Computed values

Formula & Symmetry & Theory & Formation energy [eV/atom] \\
\hline
Cu5Ge2Se7 & C2 & r2SCAN & -0.31 \\
Mg8In2Ga & C2/m & r2SCAN & -0.08 \\
Si2Ta2V & P4/mbm, tetragonal & r2SCAN & -0.59 \\
Gd6Ni2Sn & Immm, orthorhombic & r2SCAN & -0.38 \\
Na3Sb2ScSe6 & C2/m, monoclinic & r²SCAN+rVV10 & -1.10 \\
KPd2F5 & Pnma & r2SCAN & -1.85 \\
MgTi2S4 & C2 & r2SCAN & -1.58 \\
KLiF2 & P4/nmm & r2SCAN & -3.04 \\
K2Li12Te7 & P-3 & r2SCAN & -1.19 \\
C13H10BrNO2 & P-1, triclinic & r²SCAN+rVV10 & -0.10 \\
HfMoGa2 & Pnma & r2SCAN & -0.37 \\
Rh5Sn & C2/m, monoclinic & r2SCAN & -0.14 \\
MoFe2ZnN & P4/mmm & r2SCAN & -0.10 \\
C4H10N14O3 & P-1 & r²SCAN+rVV10 & 0.04 \\
Cu3NiPd12 & P4/mmm, tetragonal & r2SCAN & -0.04 \\
TlBa2Cu2CmO7 & Pmm2, orthorhombic & r2SCAN & -2.01 \\
C5H6ClN3O & Pnma & r²SCAN+rVV10 & -0.20 \\
MnSbO4 & Cm & r²SCAN+U & -1.73 \\
C16H14N4NiO6S4 & P-1, triclinic & r²SCAN+rVV10 & -0.32 \\
Ca2Cl3O2 & C2/m, monoclinic & r2SCAN & -2.17 \\
GaIrNi2 & F-43m, cubic & r2SCAN & -0.19 \\
F4KNp & Cmmm, orthorhombic & r2SCAN & -3.79 \\
Ag2Cl9Cs3V & P-3m1, trigonal & r²SCAN+U+rVV10 & -1.58 \\
Ca3Sn13 & Amm2, orthorhombic & r2SCAN & -0.18 \\